Computed values

According to DFT (PBEsol), orthorhombic TaNb2Mo (No. 71) (in the HfNb2Mo lattice) has a density of states within about 0.2 eV of the Fermi energy of 0.995 states/eV per atom, an average Fermi velocity of 4.629 10⁵ m/s, a Drude ħω_p (rms average over x, y and z) of 6.611 eV and a product of resistivity and electron mean free path, averaged over directions of 6.682 10⁻¹⁶ Ω m². According to WC, WRu2In (P4/mmm) has a density of states within about 0.2 eV of the Fermi energy of 0.829 states/eV per atom and an average Fermi velocity of 4.479 10⁵ m/s. According to DFT (r2SCAN), AlB2-type ZrB2 has a density of states within about 0.2 eV of the Fermi energy of 0.104 states/eV per atom, a Drude ħω_p (rms average over x, y and z) of 4.546 eV, a ħω_p,ab of 4.598 eV, a bare c-axis plasma frequency ωp,c of 4.441 eV, a product of resistivity and electron mean free path, averaged over directions of 22.79 10⁻¹⁶ Ω m² and an ab-plane ρ × λ of 22.24 10⁻¹⁶ Ω m². At the WC level, tetragonal Nb3Mo2Pd (No. 123) shows a density of states within about 0.2 eV of the Fermi energy of 0.912 states/eV per atom. At the rev-vdW-DF2 level, tetragonal Hf2Rh (No. 140) shows a density of states within about 0.2 eV of the Fermi energy of 1.164 states/eV per atom. At the r2SCAN+rVV10 level, tetragonal CoSb2 (No. 140) shows a density of states within about 0.2 eV of the Fermi energy of 0.834 states/eV per atom. According to HSEsol+SOC, IrCuSn4 (P4/mmm) has a density of states within about 0.2 eV of the Fermi energy of 0.301 states/eV per atom. According to r2SCAN+SOC, hexagonal Sc2SbBi (No. 194) (at 4 GPa) has a density of states within about 0.2 eV of the Fermi energy of 0.208 states/eV per atom. At the DFT (r2SCAN) level, tetragonal AgIn3 (No. 123) (remark: doubtful) shows a density of states within about 0.2 eV of the Fermi energy of 0.333 states/eV per atom. According to DFT (LDA), cubic PtRhCu2 (No. 225) has a density of states within about 0.2 eV of the Fermi energy of 1.712 states/eV per atom, an average Fermi velocity of 2.178 10⁵ m/s, a DOS spin polarization near EF of -12.53 % and a highest spin moment of any atom of 0.300 Bohr magnetons. At the SG4 level, WPd3 (I4/mmm) (at 5 GPa) shows a density of states within about 0.2 eV of the Fermi energy of 0.632 states/eV per atom and an average Fermi velocity of 3.975 10⁵ m/s. At the SCAN level, BaAgSb (P-6m2) shows a density of states within about 0.2 eV of the Fermi energy of 0.156 states/eV per atom and an average Fermi velocity of 2.012 10⁵ m/s.